Simulation summary

Pb3 S1 Se2 (P-3m1) was studied in r²SCAN, where its unit cell dimension a equals 4.321 angstrom, its cell length c equals 10.58 angstrom, its theoretical density equals 7.878 g/cm³, its average nearest-neighbor distance equals 3.043 angstrom and its smallest interatomic separation equals 3.005 angstrom.
Within PBEsol, Mg1 N6 Ti5 (010) (C2/m) (t_film = 8.9 Å) is found to have an E_surf of 3.37 J m-2.
Within rMS-RPBEl, the (101) facet of CsHS (cesium hydrogen sulfide) (I4/m) (t_film = 18.0 Å) is found to have an electron affinity χ of 0.62 eV.
Within r²SCAN, Cd2TeSe (P3m1) is found to have a V/N of 32.0 Å³/atom.
Within PBEsol, Ir8 Nb1 (110) (I4/mmm) (t_film = 17.4 Å) is found to have a work function φ of 5.35 eV.
Within HSE06, S-site P (PS) (site 1 of 2) in ordered CuGaS1.5Te0.5 (C2) (site fraction 1/12) is found to have a theoretical largest spacing between adjacent energy levels near the Fermi level of 1.420 eV and a theoretical energy gap between occupied and unoccupied states of 0.000 eV.
Within PET-OMat-S (machine-learned potential), a neutral H interstitial (H(i)) in Ca4 Hf1 N8 Nb3 (R-3m) (32 atoms per supercell, pure elements as reference) is found to have a formation energy of 1.17 eV.
Pb substituting for Ga in Ta4GaTe4Se4 (F-43m) (1 in 4) was studied in r²SCAN, where its DOS within ~0.4 eV of EF equals 0.591 states/eV per atom.
As substituting for S (site 5 of 6) in ZrNbSnS6 (P3m1) (1 in 24) was studied in r2SCAN+D3(BJ), where its unit cell dimension a equals 3.571 angstrom, its cell length c equals 17.66 angstrom, its average distance from the dopant site to its 3 nearest neighbors equals 2.664 angstrom and its relative change in volume per atom equals 0.424 %.
Within WC, Zn-site Cd (CdZn) in Ag1 Al1 S4 Zn2 (I-42m) (site fraction 1/8) (remark: doubtful: it includes the strain energy of another functional's geometry) is found to have an energy of substitution of 0.42 eV.
ordered Ta0.5Nb2.5W (100) (I4/mmm) (t_film = 6.9 Å) was studied in PET-MAD-S 1.6 (machine-learned potential), where its E_surf equals 2.57 J m-2.
Within PBEsol, Ba2 Pt1 Si1 (Amm2) is found to have a DOS within ~0.2 eV of EF of 0.557 states/eV per atom.
A neutral Al vacancy (next to 9 Al and 3 Ni) in NiCuAl2 (Cm) (36-atom cell) was studied in SOGGA, where its DOS within ~0.4 eV of EF equals 0.557 states/eV per atom.
Within BEEF-vdW, a neutral O vacancy (VO) (2-fold site) in Bi2 Ni1 O6 Pt1 (R3) (30 atoms/cell) is found to have a cell spin magnetic moment of 5.997 Bohr magnetons and a maximum spin magnetic moment on a single atom of 1.474 Bohr magnetons.
Within rVV10, an isolated sheet of ordered Mg0.5Zn0.5Sn2O3 (Cm) (layer number N = 1) is found to have an energy of cleavage of 0.37 J m-2.
Co substituting for Ag in AgAuTe (C2/m) (1 in 8) was studied in PBEsol, where its DOS within ~0.4 eV of EF equals 0.354 states/eV per atom, its spin polarization near EF equals -24.89 %, its cell spin magnetic moment equals 1.83 Bohr magnetons and its maximum spin magnetic moment on a single atom equals 1.458 Bohr magnetons.